r2SCAN meta-GGA run on RbReCl6 in R-3 finished: lowest optical phonon at the zone centre (negative if imaginary) = 45.16 cm⁻¹
GGA-PBEsol run on TiPtHg in P4/nmm finished: volume = 17.3 Å³/atom
r2SCAN meta-GGA run on zirconium rhodium boride (Zr2Rh6B) in #225 finished: electron-phonon coupling constant λ = 0.325, electrons' mean free path at 300 K = 8.195 nm
r2SCAN meta-GGA run on indium tin antimonide (InSnSb2) in #65, same cell size and shape as AuSnSb2 (remark: doubtful) finished: mean Fermi velocity = 9.466 10⁵ m/s
GGA-PBEsol run on Na2LaScSeS3 in #6, +2% biaxial strain parallel to (010) finished: volume = 23.7 Å³/atom
rev-vdW-DF2 run on calcium gold magnesium silicide (CaAuMgSi2) in #119 finished: bulk modulus = 76 GPa
r2SCAN meta-GGA run on SnGe in P3m1, -0.75% biaxial strain in the (11-20) plane finished: lattice constant a = 4.301 Å, lattice constant c = 14.14 Å, density = 5.576 g/cm³, mean distance to the nearest neighbour = 2.596 Å, shortest distance from Ge to its first shell of neighbours = 2.466 Å, longest distance from Ge to its first shell of neighbours = 2.650 Å
vdW-DF2 run on HfRuIrAl intermetallic in #216, ε_[111] = -1%, uniaxial finished: theoretical band gap = 0.00 eV
DFT-LDA run on lead zinc tin telluride (Pb2ZnSnTe4) in #166 finished: volume = 29.3 Å³/atom
MACE-MPA-0 (machine-learned potential) run on Sc3Os3Ge2Si in #189 finished: elastic constant C44 = 109.2 GPa, Poisson's ratio (Hill average) = 0.284, longitudinal speed of sound in a polycrystal = 5.354 km/s, transverse speed of sound in a polycrystal = 2.941 km/s, elastic Debye temperature = 387.3 K
PET-OMat-S (machine-learned potential) run on TaNb3AsSb3 in #25 finished: shear modulus (Hill average) = 65.48 GPa, Young's modulus (Hill average) = 169.3 GPa, Poisson's ratio (Hill average) = 0.293, longitudinal speed of sound in a polycrystal = 4.974 km/s, transverse speed of sound in a polycrystal = 2.692 km/s, elastic Debye temperature = 325.9 K
r2SCAN meta-GGA run on cadmium zinc oxide (Cd2Zn5O7) in #160 finished: energy of formation = -1.45 eV/atom
CHGNet 0.3.0 (machine-learned potential) run on Cs2NaMoF6 in Fm-3m finished: lowest optical phonon at the zone centre (negative if imaginary) = 59.42 cm⁻¹
BEEF-vdW run on Ge4S3SeTe4 in #156 finished: volume = 26.6 Å³/atom
DFT-LDA run on Cd7STe6 in #166 (remark: doubtful) finished: density of states within about 0.4 eV of the Fermi level = 0.395 states/eV per atom
PBEsol+DMFT run on niobium carbide (Nb2C) in #58 finished: theoretical band gap = 0.00 eV; vs experiment: NbC0.5 (alloy, orthorhombic): band gap 0 eV (a metal, no gap)
GGA-PBEsol run on lanthanum nickel oxide (LaNiO4) in #2, ε_[001] = +1%, uniaxial finished: density of states within about 0.2 eV of the Fermi level = 0.525 states/eV per atom, spin polarisation near the Fermi level = -78.21 %, largest spin moment on one atom = 0.518 μB, energy relative to the unstrained cell = 0.309 meV/atom, uniaxial stress, positive in tension = 0.807 GPa
GGA-PBEsol run on ordered Sn0.125Ge0.625Si0.25 in #35, +4.5% biaxial strain parallel to (001) finished: density of states within about 0.2 eV of the Fermi level = 0.056 states/eV per atom, energy relative to the unstrained cell = 32.55 meV/atom, mean in-plane stress, positive in tension = 4.584 GPa
GGA-PBEsol run on Au2MgSiS4 in #31 finished: bulk modulus = 39 GPa
HSE06+D3(BJ) run on Ti3S2Se4 in #156, same cell size and shape as Zr3S2Se4 finished: theoretical smallest direct gap = 0.835 eV
GGA-PBEsol run on Ruddlesden-Popper Sr2TiO4 in I4/mmm, +3.6% shear strain between [110] and [001] finished: static permittivity = 63.5; vs experiment: unstrained Sr2TiO4 (I4/mmm): static permittivity 37 (ceramic, microwave frequency)
PET-MAD-S 1.6 (machine-learned potential) run on NaMgAu2In2 intermetallic in #164 finished: lowest optical phonon at the zone centre (negative if imaginary) = 39.75 cm⁻¹
GGA-PBEsol run on barium titanium manganese selenide (Ba2TiMnSe6) in #164, +0.75% biaxial strain parallel to (0001) (remark: not the ground state) finished: net moment = 0.28 μB/atom
HISS run on vanadium molybdenum nitride (VMoN2) in #38 finished: density of states within about 0.2 eV of the Fermi level = 0.409 states/eV per atom
PET-OMat-S (machine-learned potential) run on Co3Ag2Al intermetallic in #12 finished: shear modulus (Hill average) = 41.22 GPa, Young's modulus (Hill average) = 111.8 GPa, Poisson's ratio (Hill average) = 0.356, longitudinal speed of sound in a polycrystal = 4.681 km/s, transverse speed of sound in a polycrystal = 2.212 km/s, elastic Debye temperature = 309.1 K
r2SCAN meta-GGA run on Sr4ZnIn in P4/mmm, -1.2% uniaxial strain along [001] (remark: without LO-TO splitting) finished: top optical phonon = 112 cm-1
SevenNet-0 (machine-learned potential) run on MgCd4Se2Te3 in #119 finished: shear modulus (Hill average) = 10.82 GPa, Young's modulus (Hill average) = 29.54 GPa, elastic constant C11 = 49.29 GPa, elastic constant C12 = 24.25 GPa, elastic constant C13 = 33.68 GPa, elastic constant C33 = 50.10 GPa
r2SCAN meta-GGA run on Ca2Co2BSi in #71, -1% biaxial strain parallel to (100) (remark: without LO-TO splitting) finished: top optical phonon = 838 cm-1
HSE06 hybrid DFT run on VPt4 intermetallic in #87 finished: volume = 14.6 Å³/atom
r2SCAN meta-GGA run on CaScAu2Pb2 in P-3m1 finished: density of states within about 0.2 eV of the Fermi level = 0.467 states/eV per atom
DFT-LDA run on ordered GeSe0.5Te0.5 in #160, +3% biaxial strain in (0001), no Poisson relaxation finished: theoretical band gap = 0.59 eV
r2SCAN meta-GGA run on Hg2SiGePAs3 in #1 finished: volume = 23.9 Å³/atom